Computed values

a-InGaZnO4 (low density, 5.53 g/cc), O atom (bonded to 2 In and 1 Zn; 2.38 Å from the defect) at an O vacancy holding one H (charge -1; as H on metal; the missing O was bonded to 3 In and 1 Zn; nearest metals Zn at 2.1 Å, In at 2.3 Å, In at 2.5 Å, In at 2.5 Å and In at 2.8 Å)
functional: r2SCAN
remark: such values missed their lab check; a learned potential made the glass; it may ionize in a larger cell; metals trap two of the electrons, and in HSE06 such forms are almost never as stable as charge +1
NQCC C_Q for ¹⁷O: 2.81 MHz
asymmetry ηQ of the quadrupole coupling tensor: 0.77

amorphous In-Ga oxide (In:Ga = 1:2), O atom (bonded to 3 Ga; 3.26 Å from the defect) at an O vacancy holding one H (charge +1; as H on metal; the missing O was bonded to 1 In and 2 Ga; nearest metals Ga at 1.7 Å, In at 2.2 Å, Ga at 2.4 Å, In at 3.2 Å and Ga at 3.6 Å)
functional: LAK on r²SCAN geometries
remark: such values missed their lab check; a learned potential made the glass
NQCC C_Q for ¹⁷O: 3.07 MHz

amorphous 2:3:1 indium-gallium-zinc oxide, O atom (neighbours Ga at 1.87 Å (which has 4 O), Ga at 1.93 Å (4 O), Ga at 1.94 Å (5 O); 2.69 Å from the defect) at an O vacancy (charge +2; the missing O was bonded to 1 In, 2 Ga and 1 Zn; nearest metals Zn at 2.2 Å, Ga at 2.3 Å, Ga at 2.3 Å, In at 2.5 Å and Ga at 3.3 Å)
functional: HSE06 on r²SCAN geometries
remark: such values missed their lab check; a learned potential made the glass; includes a lasting rearrangement of the glass
NQCC C_Q for ¹⁷O: 5.47 MHz
asymmetry ηQ of the quadrupole coupling tensor: 0.59

amorphous indium-zinc oxide (5:1 In:Zn), O atom (bonded to 4 In; 3.35 Å from the defect) at interstitial H (charge -1; as H on metal; nearest metals In at 1.8 Å, In at 1.9 Å, In at 3.0 Å, In at 3.5 Å and Zn at 3.6 Å)
functional: LAK on r²SCAN geometries
remark: such values missed their lab check; a learned potential made the glass; usually not the lowest form at this charge
NQCC C_Q for ¹⁷O: 1.08 MHz

amorphous In-Ga-Zn oxide (In:Ga:Zn = 4:1:1), O atom (bonded to 2 In and 1 Ga at 1.86 to 2.08 Å), defect-free, quenched sample 6
functional: r²SCAN with semicore states
remark: such values missed their lab check; a learned potential made the glass
NQCC C_Q for ¹⁷O: 5.57 MHz

amorphous 2:1:3 indium-gallium-zinc oxide, O atom (bonded to 2 In and 1 Zn; 3.46 Å from the defect) at an O vacancy holding two H (charge +2; as one H on metal and a hydroxyl; the missing O was bonded to 1 Ga and 3 Zn; nearest metals Zn at 1.9 Å, Zn at 2.0 Å, Zn at 2.3 Å, Ga at 3.1 Å and Zn at 3.4 Å)
functional: r2SCAN
remark: such values missed their lab check; a learned potential made the glass
NQCC C_Q for ¹⁷O: -3.94 MHz
asymmetry ηQ of the quadrupole coupling tensor: 0.23

amorphous gallium-zinc oxide (5:1 Ga:Zn), O atom (bonded to 3 Ga; 3.99 Å from the defect) at an O vacancy (charge 0; the missing O was bonded to 3 Ga; nearest metals Ga at 1.3 Å, Ga at 1.4 Å, Ga at 3.0 Å, Ga at 3.2 Å and Ga at 3.5 Å)
functional: HSE06 on r²SCAN geometries
remark: such values missed their lab check; a learned potential made the glass; includes a lasting rearrangement of the glass
NQCC C_Q for ¹⁷O: 6.20 MHz

amorphous gallium-zinc oxide (1:1 Ga:Zn), O atom (bonded to 2 Ga and 1 Zn; 3.71 Å from the defect) at an O vacancy holding two H (charge 0; as two H on metals; the missing O was bonded to 2 Ga and 1 Zn; nearest metals Ga at 1.8 Å, Ga at 1.9 Å, Zn at 2.4 Å, Zn at 2.6 Å and Ga at 3.4 Å)
functional: r2SCAN
remark: such values missed their lab check; a learned potential made the glass; includes a lasting rearrangement of the glass
NQCC C_Q for ¹⁷O: 5.69 MHz
asymmetry ηQ of the quadrupole coupling tensor: 0.75

amorphous gallium-zinc oxide (1:2 Ga:Zn), O atom (neighbours Ga at 1.85 Å (which has 5 O), Zn at 1.89 Å (4 O), Ga at 1.90 Å (5 O); 3.61 Å from the defect) at interstitial H (charge -1; as H on metal; nearest metals Zn at 1.7 Å, Ga at 1.7 Å, Zn at 2.7 Å, Zn at 3.0 Å and Zn at 3.1 Å)
functional: HSE06 on r²SCAN geometries
remark: such values missed their lab check; a learned potential made the glass; usually not the lowest form at this charge
NQCC C_Q for ¹⁷O: 4.01 MHz
asymmetry ηQ of the quadrupole coupling tensor: 0.69

amorphous 3:1:1 indium-gallium-zinc oxide, O atom (bonded to 1 In, 1 Ga and 1 Zn at 1.81 to 2.08 Å), defect-free quenched configuration #6
functional: r²SCAN with semicore states
remark: such values missed their lab check; a learned potential made the glass
NQCC C_Q for ¹⁷O: 4.56 MHz

amorphous indium-zinc oxide (1:5 In:Zn), O atom (bonded to 4 Zn; 3.98 Å from the defect) at interstitial H (charge -1; as H on metal; nearest metals Zn at 1.7 Å, Zn at 1.8 Å, Zn at 2.2 Å, Zn at 2.7 Å and Zn at 2.7 Å)
functional: LAK on r²SCAN geometries
remark: such values missed their lab check; a learned potential made the glass; usually not the lowest form at this charge
NQCC C_Q for ¹⁷O: -2.01 MHz

amorphous 1:1:4 indium-gallium-zinc oxide, O atom (bonded to 1 Ga and 2 Zn; 3.65 Å from the defect) at an O vacancy holding two H (charge +2; as one H on metal and a hydroxyl; the missing O was bonded to 1 In, 1 Ga and 2 Zn; nearest metals Ga at 1.9 Å, Zn at 2.0 Å, In at 2.6 Å, Ga at 3.3 Å and Zn at 3.5 Å)
functional: r2SCAN
remark: such values missed their lab check; a learned potential made the glass; the structure isn't a minimum in HSE06
NQCC C_Q for ¹⁷O: 4.64 MHz
asymmetry ηQ of the quadrupole coupling tensor: 0.48

amorphous gallium-zinc oxide (2:1 Ga:Zn), O atom (bonded to 2 Ga and 1 Zn; 2.88 Å from the defect) at interstitial H (charge -1; as a hydroxyl; nearest metals Ga at 2.5 Å, Ga at 2.7 Å, Ga at 3.1 Å, Ga at 3.3 Å and Ga at 3.3 Å)
functional: r2SCAN
remark: such values missed their lab check; a learned potential made the glass; metals trap two of the electrons; includes a lasting rearrangement of the glass
NQCC C_Q for ¹⁷O: 4.84 MHz
asymmetry ηQ of the quadrupole coupling tensor: 0.89

amorphous indium-zinc oxide (1:3 In:Zn), O atom (bonded to 2 In and 2 Zn; 3.84 Å from the defect) at interstitial H (charge -1; as a hydroxyl; nearest metals Zn at 2.2 Å, Zn at 2.4 Å, Zn at 2.5 Å, Zn at 2.5 Å and Zn at 2.6 Å)
functional: r2SCAN
remark: such values missed their lab check; a learned potential made the glass; it may ionize in a larger cell; metals trap two of the electrons, and in HSE06 such forms are almost never as stable as charge +1
NQCC C_Q for ¹⁷O: -1.85 MHz
asymmetry ηQ of the quadrupole coupling tensor: 0.72

amorphous In-Ga-Zn oxide (In:Ga:Zn = 1:3:6), O atom (bonded to 1 Ga and 2 Zn; 2.90 Å from the defect) at interstitial H (charge +1; as a hydroxyl; nearest metals Zn at 2.3 Å, Ga at 2.5 Å, Ga at 2.6 Å, Zn at 2.7 Å and Ga at 3.1 Å)
functional: LAK on r²SCAN geometries
remark: such values missed their lab check; a learned potential made the glass
NQCC C_Q for ¹⁷O: 4.24 MHz

amorphous gallium-zinc oxide (1:5 Ga:Zn), O atom (bonded to 1 Ga and 3 Zn at 1.83 to 2.20 Å), defect-free quenched configuration #3
functional: r²SCAN with semicore states
remark: such values missed their lab check; a learned potential made the glass
NQCC C_Q for ¹⁷O: 5.17 MHz

amorphous 1:2:1 indium-gallium-zinc oxide, O atom (bonded to 1 In and 3 Ga; 3.25 Å from the defect) at an O vacancy with one H 3.5 Å away (charge -1; as H on metal; the missing O was bonded to 1 In and 2 Ga; the metals nearest to the vacant site are In at 1.5 Å, Ga at 1.7 Å, In at 2.6 Å, Ga at 2.9 Å and Ga at 3.2 Å)
functional: r2SCAN
remark: such values missed their lab check; a learned potential made the glass; metals trap two of the electrons, and in HSE06 such forms are almost never as stable as charge +1
NQCC C_Q for ¹⁷O: 2.94 MHz
asymmetry ηQ of the quadrupole coupling tensor: 0.77

amorphous 5:1:6 indium-gallium-zinc oxide, O atom (bonded to 2 In and 2 Zn; 3.29 Å from the defect) at an O vacancy with one H 3.3 Å away (charge -1; as H on metal; the missing O was bonded to 2 In and 2 Zn; the metals nearest to the vacant site are In at 1.6 Å, Zn at 1.8 Å, Zn at 2.0 Å, Zn at 2.3 Å and Zn at 3.6 Å)
functional: HSE06 on r²SCAN geometries
remark: such values missed their lab check; a learned potential made the glass; it may ionize in a larger cell; metals trap two of the electrons, and in HSE06 such forms are almost never as stable as charge +1
NQCC C_Q for ¹⁷O: 2.66 MHz

amorphous indium-gallium oxide (3:1 In:Ga), O atom (bonded to 2 In and 1 Ga; 3.57 Å from the defect) at an O vacancy (charge +2; the missing O was bonded to 3 In and 1 Ga; nearest metals In at 1.9 Å, In at 2.2 Å, Ga at 2.4 Å, In at 2.6 Å and In at 3.3 Å)
functional: LAK on r²SCAN geometries
remark: such values missed their lab check; a learned potential made the glass
NQCC C_Q for ¹⁷O: 3.68 MHz

amorphous 3:1:2 indium-gallium-zinc oxide, O atom (bonded to 2 In and 1 Zn; 3.04 Å from the defect) at an O vacancy (charge +2; the missing O was bonded to 2 In, 1 Ga and 1 Zn; nearest metals In at 1.9 Å, Ga at 2.0 Å, In at 2.6 Å, In at 2.9 Å and Zn at 3.2 Å)
functional: LAK on r²SCAN geometries
remark: such values missed their lab check; a learned potential made the glass; includes a lasting rearrangement of the glass
NQCC C_Q for ¹⁷O: 3.98 MHz

amorphous indium-gallium oxide (1:5 In:Ga), O atom (bonded to 3 Ga at 1.81 to 1.88 Å), defect-free quenched configuration #8
functional: LAK on r²SCAN geometries
remark: such values missed their lab check; a learned potential made the glass
NQCC C_Q for ¹⁷O: 5.50 MHz

amorphous 5:1:3 indium-gallium-zinc oxide, O atom (bonded to 1 Ga and 2 Zn; 2.95 Å from the defect) at an O vacancy holding two H (charge +2; as one H on metal and a hydroxyl; the missing O was bonded to 2 In, 1 Ga and 1 Zn; nearest metals In at 2.2 Å, Zn at 2.2 Å, In at 2.3 Å, Ga at 2.3 Å and In at 3.4 Å)
functional: r2SCAN
remark: such values missed their lab check; a learned potential made the glass
NQCC C_Q for ¹⁷O: 4.22 MHz
asymmetry ηQ of the quadrupole coupling tensor: 0.85

amorphous indium-gallium oxide (2:1 In:Ga), O atom (bonded to 1 In and 2 Ga; 2.39 Å from the defect) at an O vacancy holding one H (charge -1; as H on metal; the missing O was bonded to 2 In and 2 Ga; nearest metals In at 1.6 Å, In at 2.0 Å, Ga at 2.2 Å, Ga at 3.0 Å and Ga at 3.3 Å)
functional: r2SCAN
remark: such values missed their lab check; a learned potential made the glass; it may ionize in a larger cell; metals trap two of the electrons, and in HSE06 such forms are almost never as stable as charge +1; includes a lasting rearrangement of the glass
NQCC C_Q for ¹⁷O: 5.61 MHz
asymmetry ηQ of the quadrupole coupling tensor: 0.29

am-Ga2O3, O atom (bonded to 3 Ga; 3.63 Å from the defect) at an O vacancy with one H 2.3 Å away (charge -1; as H on metal; the missing O was bonded to 3 Ga; the metals nearest to the vacant site are Ga at 1.0 Å, Ga at 1.7 Å, Ga at 3.0 Å, Ga at 3.5 Å and Ga at 3.6 Å)
functional: LAK on r²SCAN geometries
remark: such values missed their lab check; a learned potential made the glass; metals trap two of the electrons; includes a lasting rearrangement of the glass
NQCC C_Q for ¹⁷O: 5.62 MHz

amorphous indium-gallium oxide (1:1 In:Ga), O atom (bonded to 1 In and 2 Ga at 1.89 to 2.17 Å), defect-free quenched configuration #6
functional: r²SCAN with semicore states
remark: such values missed their lab check; a learned potential made the glass
NQCC C_Q for ¹⁷O: 4.09 MHz

amorphous In-Zn oxide (In:Zn = 2:1), O atom (bonded to 3 In and 1 Zn; to 3 In and 2 Zn without the defect; 3.79 Å from the defect) at interstitial H (charge +1; as a hydroxyl; nearest metals In at 2.5 Å, In at 2.6 Å, Zn at 2.7 Å, In at 2.8 Å and Zn at 2.9 Å)
functional: HSE06 on r²SCAN geometries
remark: such values missed their lab check; a learned potential made the glass
NQCC C_Q for ¹⁷O: 1.85 MHz

amorphous 1:1:2 indium-gallium-zinc oxide, O atom (bonded to 1 In and 2 Zn; 3.09 Å from the defect) at an O vacancy holding one H (charge -1; as H on metal; the missing O was bonded to 1 In, 1 Ga and 2 Zn; nearest metals In at 2.0 Å, Zn at 2.0 Å, Zn at 2.1 Å, Ga at 2.2 Å and Zn at 3.4 Å)
functional: r2SCAN
remark: such values missed their lab check; a learned potential made the glass; metals trap two of the electrons, and in HSE06 such forms are almost never as stable as charge +1
NQCC C_Q for ¹⁷O: 3.65 MHz
asymmetry ηQ of the quadrupole coupling tensor: 0.36

amorphous 1:4:1 indium-gallium-zinc oxide, O atom (bonded to 1 In and 2 Ga; 2.74 Å from the defect) at an O vacancy (charge 0; the missing O was bonded to 3 Ga and 1 Zn; nearest metals Ga at 1.4 Å, Ga at 1.8 Å, Ga at 2.4 Å, Zn at 2.5 Å and Ga at 3.7 Å)
functional: LAK on r²SCAN geometries
remark: such values missed their lab check; a learned potential made the glass
NQCC C_Q for ¹⁷O: 3.49 MHz

amorphous indium-zinc oxide (1:1 In:Zn), O atom (bonded to 4 In; 2.53 Å from the defect) at an O vacancy holding two H (charge 0; as two H on metals; the missing O was bonded to 2 In and 2 Zn; nearest metals Zn at 2.0 Å, In at 2.1 Å, Zn at 2.5 Å, In at 2.7 Å and In at 3.4 Å)
functional: HSE06 on r²SCAN geometries
remark: such values missed their lab check; a learned potential made the glass; the structure isn't a minimum in HSE06
NQCC C_Q for ¹⁷O: 2.26 MHz